First-principles data

Hf3N2 (P6_3mc, #186) was studied in r²SCAN, where its mean atomic volume equals 13.9 Å³ per atom. The (11-20) surface of ZnGa4P4S (R3m) was studied in r²SCAN, where its ionization potential equals 5.60 eV. A neutral Se vacancy in K2Pt3SnSe6 (P-3m1) (Se-rich) was studied in r2SCAN+rVV10, where its formation energy equals 3.17 eV. Within r²SCAN, a (001)-oriented Al4Rh2Sc5 surface (Pbam, #55) is found to have a specific surface energy of 1.72 J/m². Within r²SCAN, BiS2Y4 (Cmcm, #63) is found to have an elongation of the equilibrium crystal habit of 1.1, a Wulff shape flatness of 1.06, a percentage area of the main crystallographic form in the equilibrium habit of 52 %, an area-weighted mean surface energy from the Wulff construction of 0.849 J/m², a formation energy at a particle size of 5 nm of -1.446 eV/atom and an equilibrium crystal shape (ECS) sphericity Ψ of 0.89. Within r²SCAN, InMg2O6Sb (R3, #146) is found to have a theoretical density of 5.65 g cm⁻³, an energy relative to competing phases of -3 meV atom⁻¹ and an E_coh of 4.79 eV/atom. Measurements on InMg2O6Sb (rhombohedral Mg3TeO6 type, R-3) find a density of 5.43 g/cm³ (X-ray density). Within r2SCAN+rVV10, a (01-15)-oriented CaK2O6Se2 surface (R-3m, #166) is found to have a specific surface energy of 0.43 J/m². BaF6NaY (P3, #143) was studied in HSE06, where its calculated band gap equals 9.03 eV. MnSnI4 (P2/c) was studied in r2SCAN+U+rVV10, where its K0 equals 16 GPa. Within r²SCAN, a (011)-oriented Ba2Ga6O11 surface (Pnnm, #58) (remark: may be polar) is found to have a specific surface energy of 1.41 J/m². trirutile Cr2O6W (element: O, u: W 0) was studied in r2SCAN+U with 0 eV on W, where its surface oxygen vacancy formation energy equals 2.79 eV. a (101)-oriented AgNbPd6 surface (Cmmm, #65) was studied in r²SCAN, where its workfunction equals 4.78 eV. Within r2SCAN+rVV10, Cs8Cu16IrV7Se32 (P1) is found to have a K0 of 23 GPa. Within r2SCAN+rVV10, Bi8Ga15NiP8 (C2, #5) is found to have a shear modulus G of 32 GPa and a modulus of elasticity of 81 GPa. Within HSE06, as a correction to r2SCAN+rVV10, the (20-1) surface of SbB3O6 (C2) is found to have an ionization potential from the HSE06 hybrid functional of 8.43 eV and an EA (HSE06) of 3.18 eV. AlSe (R-3m, #166) was studied in r2SCAN, over all directions, where its electron effective mass m* equals 0.45 m_e. Ag2HgS3SeSi (Pmn2_1, #31) was studied in r2SCAN+rVV10, where its K0 equals 59 GPa. a (110)-oriented half-Heusler RhScTe surface was studied in r2SCAN+rVV10, where its electron affinity χ from a semilocal functional equals 2.80 eV and its semilocal ionization energy equals 3.66 eV. Within r²SCAN, a (10-14)-oriented rhombohedral double perovskite La2MnNiO6 surface is found to have a specific surface energy of 1.31 J/m². a (21-31)-oriented Ga4Lu3Ni2 surface (P-6, #174) (no spin) was studied in r²SCAN, where its specific surface energy equals 1.54 J/m². Within r²SCAN, a (110)-oriented L21 AlCu2Zr surface is found to have a specific surface energy of 1.89 J/m². A neutral O vacancy in Cd3ZnO4 (Pmn21) (O-rich) was studied in r²SCAN, where its formation energy equals 2.74 eV. CsTmSiS4 (P212121) was studied in HSE06 (remark: 4f levels left out), where its calculated smallest valence-to-conduction band separation at the same k-point equals 4.07 eV and its calculated band gap with SOC equals 4.01 eV. Within r²SCAN, CaCu2O2 (I41/amd) is found to have a net magnetic moment μ of 0.00 μB/atom. Bi2Ca2Mg (Cmc2_1, #36) was studied in r2SCAN+rVV10, where its theoretical density equals 5.60 g cm⁻³, its energy relative to competing phases equals -22 meV atom⁻¹ and its E_coh equals 3.17 eV/atom. a (1-10)-oriented RuSe32Te7 surface (P1, #1) was studied in r2SCAN+rVV10 (remark: may be polar), where its specific surface energy equals 0.24 J/m². Within r²SCAN, NiO4V (C2/m, #12) (remark: the magnetic order is undecided) is found to have a net magnetic moment μ of 0.17 μB/atom. a (001)-oriented Al4LaNi2Zn surface (Immm, #71) (no spin) was studied in r²SCAN, where its workfunction equals 3.10 eV. Within r2SCAN+rVV10, SbSe4Te (P2/m, #10) is found to have a specific surface energy of the easiest face in its most favourable termination of 0.18 J/m² and a work function ϕ of the energetically favoured termination of the easiest-to-form crystal face of 5.39 eV. Within r²SCAN, Ag8Zn4Sc3MoF28 (Pm) is found to have a K0 of 67 GPa. Within the study of doping limits (r2SCAN, against HSE06's band edges), brownmillerite Ba2In2O5 is found to have a p-type dopability limit above the valence band edge of 0.23 eV and an n-type pinning energy below the CBM of -0.33 eV. Within r²SCAN, the (103) surface of ZrTiZn2 (P4/mmm) is found to have a specific surface energy of 2.08 J/m².